Crystal & Case & Theory & Result \\
\hline
(Zn, Mo)-codoped w-GaN with Zn on 12.5% and Mo on 4.17% of cation sites & relaxed lattice parameters and positions (zero stress), one Ga$_{40}$Zn$_{6}$Mo$_{2}$N$_{48}$ SQS, no configurational averaging & r²SCAN+rVV10 & effective coordination of Ga atoms 3.9; mean interatomic distance from Ga to its bonded neighbors 1.941 Å; effective coordination of Zn atoms 3.9; mean interatomic distance from Zn to its bonded neighbors 2.016 Å; effective coordination of Mo atoms 3.9; mean interatomic distance from Mo to its bonded neighbors 1.871 Å \\
wurtzite GaN with B on 16.7% of the cation sites & (0001) film at +2% biaxial strain, one quasi-random Ga40B8N48 cell & r²SCAN+rVV10 & effective coordination of Ga atoms 4.0; mean interatomic distance from Ga to its bonded neighbors 1.949 Å; effective coordination of B atoms 3.7; mean interatomic distance from B to its bonded neighbors 1.616 Å; effective coordination of N atoms 3.2; mean interatomic distance from N to its bonded neighbors 1.825 Å \\
(Ca, Nb)-codoped w-GaN with Ca on 33.3% and Nb on 16.7% of cation sites & relaxed lattice parameters and positions (zero stress), one Ga$_{24}$Ca$_{16}$Nb$_{8}$N$_{48}$ SQS, no configurational averaging & r²SCAN+rVV10 & effective coordination of Ga atoms 3.6; mean interatomic distance from Ga to its bonded neighbors 1.953 Å; effective coordination of Nb atoms 3.9; mean interatomic distance from Nb to its bonded neighbors 1.958 Å; effective coordination of Ca atoms 3.9; mean interatomic distance from Ca to its bonded neighbors 2.299 Å \\
antipolar o-Hf$_{0.5}$Zr$_{0.5}$O$_{2}$ (Pbca) with 6.25% Ga cation substitution compensated by 1.56% vacancies on the O sublattice & Hf$_{15}$Zr$_{15}$Ga$_{2}$O$_{63}$ SQS supercell, one configuration, matched to the polar phase's (111) plane at -3% biaxial strain, own lowest-energy orientation & r²SCAN+rVV10 & effective coordination of Ga atoms 5.4; mean interatomic distance from Ga to its bonded neighbors 1.993 Å; effective coordination of Hf atoms 6.8; mean interatomic distance from Hf to its bonded neighbors 2.112 Å; effective coordination of Zr atoms 6.7; mean interatomic distance from Zr to its bonded neighbors 2.120 Å \\
(Ca, Ge)-codoped w-GaN with Ca on 16.7% and Ge on 16.7% of cation sites & relaxed lattice parameters and positions (zero stress), one Ga$_{32}$Ca$_{8}$Ge$_{8}$N$_{48}$ SQS, no configurational averaging & r²SCAN+rVV10 & effective coordination of Ga atoms 3.9; mean interatomic distance from Ga to its bonded neighbors 1.950 Å; effective coordination of Ca atoms 4.0; mean interatomic distance from Ca to its bonded neighbors 2.261 Å; effective coordination of Ge atoms 3.9; mean interatomic distance from Ge to its bonded neighbors 1.880 Å \\
(Ca, Zr)-codoped w-GaN with Ca on 8.33% and Zr on 8.33% of cation sites & (0001) growth plane, -2% biaxial strain, disorder represented by a single quasi-random Ga$_{40}$Ca$_{4}$Zr$_{4}$N$_{48}$ supercell & r²SCAN+rVV10 & effective coordination of Ga atoms 3.9; mean interatomic distance from Ga to its bonded neighbors 1.937 Å; effective coordination of Ca atoms 4.0; mean interatomic distance from Ca to its bonded neighbors 2.246 Å; effective coordination of Zr atoms 4.0; mean interatomic distance from Zr to its bonded neighbors 2.061 Å \\
layered hexagonal (held flat) GaN with Ca on 12.5% of the cation sites and compensating vacancies on 4.17% of the N sites & stress-free, one quasi-random Ga42Ca6N46 cell & r²SCAN+rVV10 & effective coordination of Ga atoms 3.7; mean interatomic distance from Ga to its bonded neighbors 1.961 Å; effective coordination of Ca atoms 3.6; mean interatomic distance from Ca to its bonded neighbors 2.241 Å; effective coordination of N atoms 3.6; mean interatomic distance from N to its bonded neighbors 1.972 Å \\
zinc blende GaN with Lu on 33.3% of the cation sites & stress-free, one quasi-random Ga32Lu16N48 cell & r²SCAN+rVV10 & effective coordination of Ga atoms 4.0; mean interatomic distance from Ga to its bonded neighbors 1.970 Å; effective coordination of Lu atoms 4.0; mean interatomic distance from Lu to its bonded neighbors 2.163 Å; effective coordination of N atoms 3.8; mean interatomic distance from N to its bonded neighbors 2.014 Å \\